We ran r2SCAN on cubic PtHg4 intermetallic [Im-3m] and found that its unscreened plasma energy of free electrons is 3.30 eV, its lowest plasmon is 9.22 eV, its plasmonic quality −ε1/ε2 at 633 nm is 0.42, its sunlight absorbed by an opaque piece is 42 %, its daylight through a 10 nm film is 24 % and its mean interband ε2 from 800 to 2500 nm is 25.

We ran r2SCAN on Sr2Ni3PdAs4 [P-4m2] and found that its unscreened plasma energy of free electrons is 3.77 eV, its least unscreened plasma energy over polarisations is 2.76 eV, its lowest plasmon is 15.33 eV, its plasmonic quality −ε1/ε2 at 633 nm is 0.68, its sunlight absorbed by an opaque piece is 42 % and its daylight through a 10 nm film is 49 %.

When Ca2NiGe [R3m] is calculated with r2SCAN+rVV10, the unscreened plasma energy of free electrons is 3.67 eV, the least unscreened plasma energy over polarisations is 2.46 eV, the lowest plasmon is 7.06 eV, the plasmonic quality −ε1/ε2 at 633 nm is 0.53, the sunlight absorbed by an opaque piece is 41 % and the daylight through a 10 nm film is 55 %.

We ran r2SCAN on Co2AuZn3 [Cmmm] and found that its unscreened plasma energy of free electrons is 5.98 eV, its least unscreened plasma energy over polarisations is 5.78 eV, its lowest plasmon is 12.70 eV, its sunlight absorbed by an opaque piece is 39 %, its daylight through a 10 nm film is 24 % and its width of hyperbolic range is 0.00 eV.

We ran r2SCAN on cubic silver bismuth oxide Ag3BiO4 [P-43n] and found that its unscreened plasma energy of free electrons is 2.07 eV, its lowest plasmon is 1.25 eV, its width of clear window above plasmon is 0.09 eV, its sunlight absorbed by an opaque piece is 67 %, its daylight through a 10 nm film is 60 % and its mean interband ε2 from 800 to 2500 nm is 7.8.

We ran r2SCAN on TiVP [Pnma] and found that its unscreened plasma energy of free electrons is 2.83 eV, its least unscreened plasma energy over polarisations is 2.59 eV, its lowest plasmon is 20.62 eV, its sunlight absorbed by an opaque piece is 42 %, its daylight through a 10 nm film is 21 % and its width of hyperbolic range is 0.00 eV.

We ran r2SCAN on tetragonal Mn2Sb and found that its unscreened plasma energy of free electrons is 2.86 eV, its least unscreened plasma energy over polarisations is 2.58 eV, its lowest plasmon is 15.39 eV, its sunlight absorbed by an opaque piece is 53 %, its daylight through a 10 nm film is 28 % and its width of hyperbolic range is 0.00 eV.

When orthorhombic barium platinum antimonide Ba2PtSb3 [Fmmm] is calculated with r2SCAN+rVV10, the unscreened plasma energy of free electrons is 2.66 eV, the least unscreened plasma energy over polarisations is 1.20 eV, the lowest plasmon is 10.93 eV, the sunlight absorbed by an opaque piece is 56 %, the daylight through a 10 nm film is 29 % and the width of hyperbolic range is 0.00 eV.

We ran r2SCAN on CaLa2GeN [P4/mmm] and found that its unscreened plasma energy of free electrons is 3.37 eV, its least unscreened plasma energy over polarisations is 3.21 eV, its lowest plasmon is 7.02 eV, its sunlight absorbed by an opaque piece is 59 %, its daylight through a 10 nm film is 35 % and its width of hyperbolic range is 0.00 eV.

We ran r2SCAN on tetragonal strontium manganese ruthenium germanide SrMnRuGe2 [I-4m2] and found that its unscreened plasma energy of free electrons is 3.52 eV, its least unscreened plasma energy over polarisations is 3.10 eV, its lowest plasmon is 15.48 eV, its sunlight absorbed by an opaque piece is 52 %, its daylight through a 10 nm film is 29 % and its width of hyperbolic range is 0.00 eV.

When orthorhombic CaPdCd2 intermetallic [Pnma] is calculated with r2SCAN, the unscreened plasma energy of free electrons is 4.23 eV, the least unscreened plasma energy over polarisations is 3.84 eV, the lowest plasmon is 8.41 eV, the plasmonic quality −ε1/ε2 at 633 nm is 0.82, the sunlight absorbed by an opaque piece is 31 % and the daylight through a 10 nm film is 40 %.

When hexagonal TiCoIn intermetallic [P-62m] is calculated with r2SCAN, the unscreened plasma energy of free electrons is 1.78 eV, the least unscreened plasma energy over polarisations is 1.39 eV, the lowest plasmon is 13.66 eV, the sunlight absorbed by an opaque piece is 43 %, the daylight through a 10 nm film is 15 % and the width of hyperbolic range is 0.00 eV.

When cubic Fe7Zn intermetallic [Fm-3m] is calculated with r2SCAN, the unscreened plasma energy of free electrons is 5.01 eV, the lowest plasmon is 12.60 eV, the plasmonic quality −ε1/ε2 at 633 nm is 0.39, the sunlight absorbed by an opaque piece is 34 %, the daylight through a 10 nm film is 25 % and the mean interband ε2 from 800 to 2500 nm is 49.

When Ta6ReTc [I4/mmm] is calculated with r2SCAN, the unscreened plasma energy of free electrons is 6.58 eV, the least unscreened plasma energy over polarisations is 5.64 eV, the lowest plasmon is 23.38 eV, the plasmonic quality −ε1/ε2 at 633 nm is 0.09, the sunlight absorbed by an opaque piece is 39 % and the daylight through a 10 nm film is 23 %.

When monoclinic Pd2PtAu6 intermetallic [C2/m] is calculated with r2SCAN, the unscreened plasma energy of free electrons is 6.07 eV, the least unscreened plasma energy over polarisations is 5.56 eV, the plasmonic quality −ε1/ε2 at 633 nm is 0.57, the sunlight absorbed by an opaque piece is 33 %, the daylight through a 10 nm film is 28 % and the width of hyperbolic range is 0.00 eV.

When hexagonal BaSrNi4Sn2 intermetallic [P-6m2] is calculated with r2SCAN, the unscreened plasma energy of free electrons is 4.75 eV, the least unscreened plasma energy over polarisations is 1.09 eV, the lowest plasmon is 11.05 eV, the sunlight absorbed by an opaque piece is 46 %, the daylight through a 10 nm film is 36 % and the width of hyperbolic range is 0.53 eV.